1. C-type yttrium(III) oxide, (V_{O} + Ge_{Y}) complex, charge +1, on the Y site with 6 O at 2.25 to 2.33 Å, atom: Y with 5 O at 2.19 to 2.28 Å, 2.4 Å from the defect: PBEsol ΔSCF on r2SCAN geometries (remark: such values missed their lab check, which had only other elements) core-level Y 3d binding-energy shift (relative to the same site in the perfect crystal) 0.44 eV, core-level Y 3d binding-energy shift (relative to the mean over Y's sites in the perfect crystal) 0.41 eV
2. ordered Hf0.5Zr0.5O2 in Pc, no. 7, (Y_{Zr} + Ta_{Hf}) complex, polar orthorhombic phase, Hf and Zr in alternate (001) planes, charge 0, atom: Y with 8 O at 2.19 to 3.05 Å, part of the defect: r2SCAN ΔSCF (remark: such values missed their lab check, which had only other elements) core-level Y 3d binding-energy shift (relative to Y on Hf's site at charge -1) 0.27 eV, initial-state part of the Y 3d shift (relative to Y on Hf's site at charge -1) 0.26 eV, final-state (screening) part of the Y 3d shift (relative to Y on Hf's site at charge -1) 0.01 eV